Calculated properties

A 2D form of CdI₂ (cadmium(II) iodide) (+1% in-plane biaxial strain) was studied in DFT (PBEsol), where its EA equals 3.86 eV.

The (11-20) surface of AlBNP in P3m1 (6.3 Å film) was studied in r2SCAN meta-GGA, where its EA equals 3.18 eV.

Within r2SCAN meta-GGA, the (10-10) surface of wurtzite HgTe in P63mc (12.0 Å film) is found to have an EA of 4.47 eV. In the lab, HgTe (F-43m) shows an electron affinity of 5.5 eV.

The (010) surface of SnSiO4 in Cmmm (16.1 Å film) was studied in LAK, where its EA equals 5.09 eV.

Within r2SCAN+rVV10, a 2D form of orthorhombic ordered W₀.₅Mo₀.₅Te₂ in Pmma (thickness of 2 layers) is found to have an EA of 3.83 eV.

the tetragonal LaTeF (100) surface in P4/nmm (10.6 Å thick) was studied in HSE06 hybrid DFT, where its EA equals 2.60 eV.

the trigonal InGaAlAs₃ (11-20) surface in P3m1 (8.2 Å thick) was studied in DFT-LDA, where its EA equals 4.26 eV.

the wurtzite zinc telluride (11-20) surface (6.4 Å thick) was studied in DFT (PBEsol), where its EA equals 3.55 eV. In experiments on ZnTe (zincblende, F-43m), the electron affinity is 3.53 eV (300 K).

the monoclinic ordered Sc₀.₅In₀.₅N (010) surface in C2/m (6.5 Å thick) was studied in vdW-DF2, where its EA equals 4.18 eV.

Within HSE06@PBE, the trigonal ordered CdSe₀.₅Te₀.₅ (11-20) surface in P3m1 (8.9 Å thick) is found to have an EA of 3.87 eV.

the 2H-silicon carbide (10-10) surface (H-terminated 10.7 Å slab) was studied in DFT (PBE), where its EA equals 2.19 eV.

Within HSE06@PBE, a 2D form of ordered AlTe₀.₅Se₀.₅ (remark: doubtful) is found to have an EA of 3.30 eV.

Within rev-vdW-DF2, a 2D form of alpha-tin(II) sulfide (1 monolayer) is found to have an EA of 3.33 eV. Experiment gives SnS (Pnma) an electron affinity of 3.65 eV (single crystal, 300 K, XPS and IPES).

Within DFT (PBEsol), the orthorhombic Zn₃SeTe₂ (100) surface in Imm2 (6.3 Å thick) is found to have an EA of 3.77 eV.

Within DFT (PBEsol), the cubic cadmium telluride (110) surface (9.2 Å thick) is found to have an EA of 3.86 eV. Measurements on CdTe (zinc blende, F-43m) find an electron affinity of 4.28 eV (300 K).

Within PBE+D3(BJ), a sheet of CaCdI4 in P2/m (3 layers) is found to have an EA of 4.10 eV.

Within HSE06@PBE, a 2D form of PbSe (lead(II) selenide) is found to have an EA of 3.02 eV.

A 2D form of monoclinic MoSSe in C2/m (1 monolayer) was studied in r2SCAN+rVV10, where its EA equals 3.99 eV.

Within DFT (PBEsol), a sheet of Zn3CoBr8 is found to have an EA of 5.70 eV.

Within DFT (PBE), the monoclinic ordered Ga₀.₅Al₀.₅N (010) surface in Cm (4.8 Å thick) is found to have an EA of 3.90 eV.

Within PBE0@PBE, the tetragonal B₂AlN₃ (100) surface in I-4m2 (6.8 Å thick) is found to have an EA of 3.27 eV.

Within HSE06@PBE, the alpha-PbO2-type stannic oxide (001) surface (13.1 Å thick) is found to have an EA of 6.46 eV. When SnO2 (P42/mnm) is measured, the electron affinity is 5 eV.

the calcium acetylide-I (110) surface (8.1 Å thick) was studied in r2SCAN meta-GGA, where its EA equals 3.23 eV.

Within PBE0@PBE, the rock-salt aluminum nitride (001) surface (6.1 Å thick) is found to have an EA of 1.06 eV. Experiment gives AlN (wurtzite, P63mc) an electron affinity of 1.9 eV (298 K).

The (11-20) surface of In2AlP3 in P3m1 (8.2 Å film) was studied in HSE06 hybrid DFT, where its EA equals 3.72 eV.

Within HSE06@PBE, a 2D form of monoclinic SnPtS₂Se₂ in Pm (1 monolayer) (remark: doubtful) is found to have an EA of 4.79 eV.

Within WC, the R8 silicon (10-11) surface (H-terminated 5.8 Å slab) is found to have an EA of 3.55 eV.

the orthorhombic Zn₃SO₂ (110) surface in Cmc2₁ (15.5 Å thick) was studied in PBE0@PBE, where its EA equals 4.25 eV.

the monoclinic SnGeSi (001) surface in C2/m (H-terminated 10.6 Å slab) was studied in PBE+D3(BJ), where its EA equals 3.83 eV.

Within HSE06+D3(BJ), a 2D form of CdH₂O₂ is found to have an EA of 1.72 eV.

Within PBE+D3(BJ), a 2D form of monoclinic ordered Hf₀.₅Zr₀.₅Se₂ in P2₁/m (1 monolayer) is found to have an EA of 5.08 eV.

A thin film exposing the (010) face of GaAl₂As₃ (film thickness ~12 Å, {110}-oriented with respect to the parent cubic axes, P in place of the outermost As) was studied in DFT (PBE), where its EA equals 4.19 eV.